[derived from the RPA on the spins' coupling (on r2SCAN+U's orbitals)] BaV3O8 [P21/m] (remark: too small to rank the orders): lead of the best antiparallel order over parallel spins by the RPA = 1.2 meV per magnetic atom
[derived from the RPA on the spins' coupling (on r2SCAN+U's orbitals)] MnTbO4 [#141]: lead of the best antiparallel order over parallel spins by the RPA = 11 meV per magnetic atom
[derived from the RPA on the spins' coupling (on r2SCAN+U's orbitals)] MnCa2F6 [#164] (remark: too small to rank the orders): lead of the best antiparallel order over parallel spins by the RPA = 3.6 meV per magnetic atom
[derived from the RPA on the spins' coupling (on r2SCAN+U's orbitals)] GaFe3Li4O8 [#115]: lead of the best antiparallel order over parallel spins by the RPA = 146 meV per magnetic atom
[derived from the RPA on the spins' coupling (on r2SCAN+U's orbitals)] CdCuF4 [#14] (remark: too small to rank the orders): lead of the best antiparallel order over parallel spins by the RPA = 0.1 meV per magnetic atom
[derived from the RPA on the spins' coupling (on r2SCAN+U's orbitals)] Mn3Sb5O9I3 [P-1]: lead of the best antiparallel order over parallel spins by the RPA = 6.9 meV per magnetic atom
[derived from the RPA on the spins' coupling (on r2SCAN+U's orbitals)] VB2O4 [#15]: lead of the best antiparallel order over parallel spins by the RPA = 270 meV per magnetic atom
[derived from the RPA on the spins' coupling (on r2SCAN+U's orbitals)] wolframite WNiO4: lead of the best antiparallel order over parallel spins by the RPA = 7 meV per magnetic atom
[derived from the RPA on the spins' coupling (on r2SCAN+U's orbitals)] V2HfO6 [#12] (remark: too small to rank the orders): lead of the best antiparallel order over parallel spins by the RPA = 1 meV per magnetic atom
[derived from the RPA on the spins' coupling (on r2SCAN+U's orbitals)] Y2MnFeO6 [P21/c]: lead of the best antiparallel order over parallel spins by the RPA = 69 meV per magnetic atom
[derived from the RPA on the spins' coupling (on r2SCAN+U's orbitals)] FeRbSi2O6 [#15]: lead of the best antiparallel order over parallel spins by the RPA = 18 meV per magnetic atom
[derived from the RPA on the spins' coupling (on r2SCAN+U's orbitals)] CrGeSbO6 [#113]: lead of the best antiparallel order over parallel spins by the RPA = 7.6 meV per magnetic atom
[derived from the RPA on the spins' coupling (on r2SCAN+U's orbitals)] Ti2FeO5 [#63]: lead of the best antiparallel order over parallel spins by the RPA = 14 meV per magnetic atom
[derived from the RPA on the spins' coupling (on r2SCAN+U's orbitals)] betaII-MnLi2SiO4 (remark: too small to rank the orders): lead of the best antiparallel order over parallel spins by the RPA = 4.5 meV per magnetic atom
[derived from the RPA on the spins' coupling (on r2SCAN+U's orbitals)] MoCrF6 [#148]: lead of the best antiparallel order over parallel spins by the RPA = 15 meV per magnetic atom
[derived from the RPA on the spins' coupling (on r2SCAN+U's orbitals)] double perovskite MnNiDy2O6: lead of the best antiparallel order over parallel spins by the RPA = -6 meV per magnetic atom
[derived from the RPA on the spins' coupling (on r2SCAN+U's orbitals)] GaMnF5 [#15] (remark: too small to rank the orders): lead of the best antiparallel order over parallel spins by the RPA = 2 meV per magnetic atom
[derived from the RPA on the spins' coupling (on r2SCAN+U's orbitals)] T-phase FeBiO3: lead of the best antiparallel order over parallel spins by the RPA = 133 meV per magnetic atom
[derived from the RPA on the spins' coupling (on r2SCAN+U's orbitals)] V2Ni2O7 [#14] (remark: too small to rank the orders): lead of the best antiparallel order over parallel spins by the RPA = 2.7 meV per magnetic atom
[derived from the RPA on the spins' coupling (on r2SCAN+U's orbitals)] MnSeO3 [#62]: lead of the best antiparallel order over parallel spins by the RPA = 12 meV per magnetic atom
[derived from the RPA on the spins' coupling (on r2SCAN+U's orbitals)] CaCo4Te4O12Br2 [#15] (remark: too small to rank the orders): lead of the best antiparallel order over parallel spins by the RPA = 2.9 meV per magnetic atom
[derived from the RPA on the spins' coupling (on r2SCAN+U's orbitals)] schafarzikite (FeSb2O4): lead of the best antiparallel order over parallel spins by the RPA = 17 meV per magnetic atom
[derived from the RPA on the spins' coupling (on r2SCAN+U's orbitals)] WLuO4 [#13]: lead of the best antiparallel order over parallel spins by the RPA = 6 meV per magnetic atom
[derived from the RPA on the spins' coupling (on r2SCAN+U's orbitals)] YCrO4 [I41/a]: lead of the best antiparallel order over parallel spins by the RPA = 8 meV per magnetic atom
[derived from the RPA on the spins' coupling (on r2SCAN+U's orbitals)] O3-CrNaO2: lead of the best antiparallel order over parallel spins by the RPA = 22 meV per magnetic atom
[derived from the RPA on the spins' coupling (on r2SCAN+U's orbitals)] Mn3As2O8 [#14]: lead of the best antiparallel order over parallel spins by the RPA = 8 meV per magnetic atom
[derived from the RPA on the spins' coupling (on r2SCAN+U's orbitals)] Ti2Fe4O9 [#1]: lead of the best antiparallel order over parallel spins by the RPA = 124 meV per magnetic atom
[derived from the RPA on the spins' coupling (on r2SCAN+U's orbitals)] Sn2MnSr2O8 [#12]: lead of the best antiparallel order over parallel spins by the RPA = 6.4 meV per magnetic atom
[derived from the RPA on the spins' coupling (on r2SCAN+U's orbitals)] VY3O6 [#36] (remark: too small to rank the orders): lead of the best antiparallel order over parallel spins by the RPA = -0.1 meV per magnetic atom
[derived from the RPA on the spins' coupling (on r2SCAN+U's orbitals)] Ti2Fe2O7 [#12]: lead of the best antiparallel order over parallel spins by the RPA = 45 meV per magnetic atom
[derived from the RPA on the spins' coupling (on r2SCAN+U's orbitals)] VCa2O3 [#164]: lead of the best antiparallel order over parallel spins by the RPA = 85 meV per magnetic atom
[derived from the RPA on the spins' coupling (on r2SCAN+U's orbitals)] MnCaNaO4 [#63]: lead of the best antiparallel order over parallel spins by the RPA = 5.5 meV per magnetic atom